{"compound": "C₁₀H₉N₃OS", "space_group": "#2", "method": "r²SCAN+rVV10", "theoretical E_g (direct) [eV]": 2.86}
{"compound": "C₂₀H₂₈CuNa₂O₂₆", "space_group": "#12", "method": "r²SCAN+rVV10", "energy above hull (E_hull) [meV atom⁻¹]": 95, "cohesion energy [eV atom⁻¹]": 4.79, "density ρ [g/cm³]": 1.86}
{"compound": "Rh2SnBi", "space_group": "P-6m2", "method": "r²SCAN", "interband contribution to ε_2 at 0.5 eV": 11, "interband contribution to ε_2 at 0.75 eV": 12, "interband contribution to ε_2 at 1 eV": 28, "interband contribution to ε_2 at 1.25 eV": 33, "interband contribution to ε_2 at 1.5 eV": 17, "interband contribution to ε_2 at 2 eV": 13}
{"compound": "C4H4N2", "space_group": "Pna21", "method": "r²SCAN + spin-orbit coupling", "spin splitting of the valence band [meV]": 1, "conduction-band spin splitting [meV]": 0.00}